DFT-PBEsol run on CaMgCl4 in P4/mmm (remark: doubtful) finished: hole mass (harmonic mean over directions) = 0.920 m_e
DFT-PBE run on LiNbO3-type LiTaO3 (remark: doubtful) finished: hole mass (harmonic mean over directions) = 1.949 m_e
DFT (LDA) run on CdSnO2 in P4/nmm finished: hole mass (harmonic mean over directions) = 0.797 m_e
optB88-vdW run on Na2SnPbI6 in P4/m finished: hole mass (harmonic mean over directions) = 0.205 m_e
DFT-PBE run on LiScO2 in P-6m2 (remark: doubtful) finished: hole mass (harmonic mean over directions) = 0.774 m_e
r2SCAN+D3(BJ) run on SiH in P-3m1, biaxially strained by -2% in the (0001) plane (remark: doubtful) finished: hole mass (harmonic mean over directions) = 0.291 m_e
DFT-PBE run on Al6As5Sb in P3m1, biaxially strained by +1% in the (0001) plane finished: hole mass (harmonic mean over directions) = 0.273 m_e, energy relative to the unstrained cell = 2.101 meV/atom, mean in-plane stress, positive in tension = 1.372 GPa
DFT (LDA) run on MgZnHfSe4 in C2/m finished: hole mass (harmonic mean over directions) = 0.336 m_e
DFT-PBE run on GeSiO4 in C2, ε_biax = +1.5% in the (001) plane, all other strains zero (remark: doubtful) finished: hole mass (harmonic mean over directions) = 3.617 m_e
PW91 run on Hf2Zr2S3Se5 in P3m1, ε_biax = +3% in the (0001) plane, all other strains zero finished: hole mass (harmonic mean over directions) = 0.336 m_e
mBJ run on GaAl2As3 in Imm2 finished: hole mass (harmonic mean over directions) = 0.266 m_e
DFT-PBEsol run on MnS in Cmc21, +0.75% uniaxial strain along [100] finished: hole mass (harmonic mean over directions) = 1.123 m_e, largest spin moment on one atom = 3.783 μB, energy relative to the unstrained cell = 0.132 meV/atom, uniaxial stress, positive in tension = 0.430 GPa; vs lab value: unstrained MnS (α, Fm-3m): ordered moment 5 μB (for Mn, low temperature, neutron diffraction)
GFN1-xTB (tight binding) run on W2MoS4Se2 in Cm finished: hole mass (harmonic mean over directions) = 0.705 m_e
DFT (LDA) run on ScAl3O6 in P-3m1 finished: hole mass (harmonic mean over directions) = 0.800 m_e
DFT-PBEsol run on HfSnO4 in P2_1/m, biaxially strained by +1% in the (010) plane (remark: doubtful) finished: hole mass (harmonic mean over directions) = 1.668 m_e
DFT-PBE run on PbSrHfSnO6 in Pmmm, at a pressure of 9 GPa finished: hole mass (harmonic mean over directions) = 0.599 m_e
DFT-PBEsol run on SnSi3C4 in P-43m, -0.8% uniaxial strain along [111] finished: hole mass (harmonic mean over directions) = 0.616 m_e, energy relative to the unstrained cell = 1.019 meV/atom, uniaxial stress, positive in tension = -3.465 GPa
DFT-r2SCAN run on YSc4InN6 in C2/m, biaxially strained by +0.8% in the (001) plane finished: hole mass (harmonic mean over directions) = 0.514 m_e, energy relative to the unstrained cell = 1.991 meV/atom, mean in-plane stress, positive in tension = 3.530 GPa
DFT (LDA) run on InGaAl2O6 in R3, -1.2% biaxial strain in the (0001) plane (remark: doubtful) finished: hole mass (harmonic mean over directions) = 1.611 m_e
PBE+SOC run on Li2AsPS6 in Cm finished: hole mass (harmonic mean over directions) = 1.120 m_e
DFT (LDA) run on Sn3GeO4 in C2/m finished: hole mass (harmonic mean over directions) = 1.503 m_e
DFT-r2SCAN run on Cs2LiVS4 in Fddd finished: hole mass (harmonic mean over directions) = 2.269 m_e
DFT (LDA) run on Sc2GeSb2Se7 in P-3m1, biaxially strained by -1.5% in the (0001) plane (remark: doubtful) finished: hole mass (harmonic mean over directions) = 0.668 m_e
PW91 run on RbAuSe in Cmcm, biaxially strained by +2.4% in the (100) plane finished: hole mass (harmonic mean over directions) = 0.867 m_e, energy relative to the unstrained cell = 2.803 meV/atom, mean in-plane stress, positive in tension = 0.514 GPa
DFT (LDA) run on H4SnN2F2 in C2/m, +1.5% shear deformation between [001] and [010] (remark: doubtful) finished: hole mass (harmonic mean over directions) = 0.964 m_e
DFT-PBEsol run on CSn2SiO8 in P3m1 (remark: doubtful) finished: hole mass (harmonic mean over directions) = 3.406 m_e
DFT (LDA) run on SiO2 in Cc, +1.2% shear strain between [100] and [010] (remark: doubtful) finished: hole mass (harmonic mean over directions) = 2.567 m_e
PBEsol+U run on CaBaTi2O6 in P4/mmm (remark: doubtful) finished: hole mass (harmonic mean over directions) = 1.134 m_e
rev-vdW-DF2 run on ScInN2 in Pna2_1 (remark: doubtful) finished: hole mass (harmonic mean over directions) = 2.704 m_e
DFT-PBEsol run on BaB2ZrO6 in R-3 finished: hole mass (harmonic mean over directions) = 3.055 m_e
WC run on Na2Se in P6_3/mmc, at a pressure of 0.5 GPa finished: hole mass (harmonic mean over directions) = 0.364 m_e
rSCAN run on MgZnSi2O6 in Cm (remark: doubtful) finished: hole mass (harmonic mean over directions) = 1.993 m_e